amorphous SiO2 with 4.1 Si-CH3 per nm², one impact of a neutral 25 eV Ar atom, incident along the normal, aimed at a point 0.1 Å from the highest Si atom, on a line that passes 1.28 Å from H 1.7 Å above the top and 1.40 Å from C 0.8 Å above the top, slab at 0 K, depths below the host's highest atom, negative above it / r2SCAN molecular dynamics (remark: one trajectory, not a mean; a learned potential made the glass) / instantaneous penetration depth of the projectile at 1.2 fs: -4.39 Å / instantaneous penetration depth of the projectile at 7.1 fs: -3.74 Å / instantaneous penetration depth of the projectile at 13 fs: -3.10 Å / instantaneous penetration depth of the projectile at 19.1 fs: -2.45 Å / instantaneous penetration depth of the projectile at 25.5 fs: -1.81 Å / instantaneous penetration depth of the projectile at 34.3 fs: -1.12 Å
regular Si-N bond near the interface of nitrided SiO2 on the polar faces of 4H-SiC, 0.3 Å into the amorphous SiO2 from interface 1, the Si face, (0001), of 4H-SiC against nitrided SiO2, total charge 0, reaction: Si-N + H2 → Si-H + H-N / RPBE + transition-state theory with a kT/h prefactor (remark: one path at one site in one model; more than one step, with one saddle converged; not checked against measurements) / log10(k_forward [s⁻¹]), ZPE included, at 125 °C: -9.4 / log10(k_forward [s⁻¹]), ZPE included, at 400 °C: 0.0 / log10(k_reverse [s⁻¹]) at 125 °C, incl. ZPE: 2.0 / log10(k_reverse [s⁻¹]) at 400 °C, incl. ZPE: 6.7
reaction Ru(C6H6)(chd)* → Ru(chd)* + C6H6* on Ru(10-15), chd: 1,3-cyclohexadiene / harmonic transition-state theory on RPBE//rev-vdW-DF2 (remark: no saddle, as the path falls straight to the products) / 200 °C forward rate constant, log10(k/s⁻¹): 13.0 / 300 °C forward rate constant, log10(k/s⁻¹): 13.1 / 400 °C forward rate constant, log10(k/s⁻¹): 13.1 / log10 kb (s⁻¹ per site, unit coverages) at 300 °C: -6.1 / log10 of the fraction of gas-phase collisions with the surface that lead to reaction at 300 °C: 0.0
reaction GeCl3I(g) + e⁻ → GeCl2I(g) + Cl⁻(g) / ωB97M-V//ωB97X-D3(BJ) (remark: not checked against measurements) / thermodynamic threshold (T = 0 K): 0.07 eV
surface step TaCl5* + AlH2* → TaCl4* + AlH2Cl* on the aluminum-terminated (110) face of Al3Ta / rev-vdW-DF2 / breaking Ta-Cl bond distance at the TS: 3.04 Å / forming Cl-Al bond distance at the TS: 2.43 Å / transition-state imaginary-mode wavenumber with immobile slab atoms, sign dropped: 54 cm-1 / net QTAIM charge on the adsorbate in the transition state: -2.11 e / ZPE correction to the forward barrier: 0.00 eV
a-InGaO (In:Ga = 1:1), O atom (bonded to 3 In and 1 Ga; 2.52 Å from the defect) at an O vacancy holding two H (charge 0; as two H on metals; the missing O was bonded to 1 In and 2 Ga; nearest metals Ga at 1.9 Å, Ga at 2.0 Å, In at 2.2 Å, In at 3.5 Å and Ga at 3.7 Å) / r2SCAN (remark: such values missed their lab check; a learned potential made the glass) / ¹⁷O QCC (C_Q): 3.09 MHz / electric-field-gradient (EFG) asymmetry η: 0.57
amorphous In-Ga-Zn oxide (In:Ga:Zn = 3:1:1), O atom (bonded to 2 In and 2 Ga; 2.50 Å from the defect) at an O vacancy holding one H (charge -1; as H on metal; the missing O was bonded to 3 In and 1 Ga; nearest metals Ga at 1.4 Å, In at 2.0 Å, In at 2.5 Å, In at 3.6 Å and Ga at 3.9 Å) / HSE06 on r2SCAN geometries (remark: such values missed their lab check; a learned potential made the glass; metals trap two of the electrons, and in HSE06 such forms are almost never as stable as charge +1) / ¹⁷O QCC (C_Q): 2.39 MHz
gas-phase reaction GaEt3(PMe3) → GaEt3 + PMe3 / r2SCAN-D4//PBE0-D3(BJ) (remark: this method missed its lab check) / BDE at 298 K: 83.5 kJ mol⁻¹
alpha-Al2O3 (R-3c), Fe on Al's site, charge -2, spin 3/2, about C3 symmetry, nucleus: Al with 6 O at 1.77 to 2.03 Å, 3.1 Å from the atom with the most spin, mean of 3 alike / PBEsol on HSE06 geometries (remark: the isotropic part lacks core polarization) / isotropic component of the aluminum-27 hyperfine interaction: 0.54 MHz / axial hyperfine coupling constant b of ²⁷Al with A∥ = a + 2b: 0.67 MHz
isolated Mo⁰–Ag⁰ atom pair, lowest-lying state found, rV(r)/(Z_1Z_2) in atomic units / scalar-relativistic r2SCAN (remark: not checked against measurements) / V(r)/[Z₁Z₂e²/(4πε₀r)] at a separation of 0.3 Å: 0.122 / V(r)/[Z₁Z₂e²/(4πε₀r)] at a separation of 0.35 Å: 0.0978 / V(r)/[Z₁Z₂e²/(4πε₀r)] at a separation of 0.4 Å: 0.0770 / V(r)/[Z₁Z₂e²/(4πε₀r)] at a separation of 0.45 Å: 0.0614 / V(r)/[Z₁Z₂e²/(4πε₀r)] at a separation of 0.5 Å: 0.0501 / V(r)/[Z₁Z₂e²/(4πε₀r)] at a separation of 0.6 Å: 0.0344
clean Ge(001)-(2×1), reaction AsH3(g) → AsH2* + H* (dissociative adsorption) at the two atoms of one dimer (bare Ge and bare Ge), periodic surface cell, 2.56 nm² / HSE06-D3(BJ)//r2SCAN+rVV10 (remark: r2SCAN+rVV10 missed its lab check on barriers) / forward reaction barrier from the adsorbed state: 0.80 eV / relative energy of the transition state (zero = separated reactants): -0.17 eV / energy barrier of the reverse step: 1.67 eV
bare TiN(100), reaction Ru(PhEt)(Et-chd) → Ru(PhEt)* + Et-chd* (Ru(PhEt)(Et-chd) = (1-ethyl-1,4-cyclohexadiene)(ethylbenzene)ruthenium) at a full inhibitor layer of butylphosphonic acid (bound by BuPO3H2 → PC4H10O3* + ½ H2; 5.6 per nm²), less one molecule per cell,, 1.78 nm² cell, gas at 10 Pa / transition-state theory on rev-vdW-DF2//r2SCAN+rVV10 (remark: not checked against measurements; a surface atom is drawn up, over an unknown barrier; from a constrained structure, not a true saddle; its electronic state is in doubt; with estimated vibrations) / log10 of the surface reaction rate constant relative to the adsorbed state, k in s⁻¹, T = 250 °C: -71.4
gas-phase reaction Si2H6 → SiH3SiH + H2 / rev-vdW-DF2//PBE0-D3(BJ) (remark: not checked against measurements) / 298 K enthalpy of reaction: 222.9 kJ mol⁻¹
monoclinic zirconium dioxide (P21/c), vacancy–Ti complex (Vac_Zr–Ti_Zr), energetically preferred configuration in each charge state / HSE06 (remark: not checked against measurements) / formation enthalpy change ΔHf of the defect (q = -4, EF = E_VBM) at -1.5% hydrostatic volumetric strain: 126 meV / formation enthalpy change ΔHf of the defect (q = -4, EF = E_VBM) at +1.5% hydrostatic volumetric strain: -90 meV / formation energy at -2% (001) biaxial strain relative to the unstrained crystal, charge state -4, Fermi level at the valence band maximum: 456 meV / formation energy at +2% (001) biaxial strain relative to the unstrained crystal, charge state -4, Fermi level at the valence band maximum: -400 meV / formation energy relative to the unstrained crystal at -1% strain under [100] uniaxial stress, charge -4, Fermi energy at the valence band edge: 177 meV / formation energy relative to the unstrained crystal at +1% strain under [100] uniaxial stress, charge -4, Fermi energy at the valence band edge: -181 meV
amorphous 1:3:2 indium-gallium-zinc oxide, Ga atom (bonded to 4 O; 3.73 Å from the defect) at interstitial H (charge -1; as a hydroxyl; nearest metals Ga at 2.4 Å, In at 2.7 Å, In at 2.8 Å, Ga at 3.1 Å and Zn at 3.4 Å) / r2SCAN (remark: not checked against measurements; a learned potential made the glass; metals trap two of the electrons, and in HSE06 such forms are almost never as stable as charge +1; without the cell's charged background, about 0.2 eV higher per unit of positive charge; with the core hole its sign may differ) / initial-state ΔBE(Ga 1s) vs. the Ga mean in the defect-free film: 0.03 eV / initial-state contribution to the Ga 1s binding energy shift, referenced to the same atom with no defect present: 0.09 eV
beta-silicon nitride, Ge replacing N (Ge_N), charge 0, spin 1/2, on the N site with 3 Si at a mean 1.73 Å, about C3h symmetry, nucleus: Si with 4 N at 1.71 to 1.74 Å, 4.4 Å from the atom with the most spin, mean of 6 alike / DD-PBE0 on HSE06 geometries (remark: this charge is never the stable one) / spin-up minus spin-down electron count in the atom's Voronoi cell: 0.002 electrons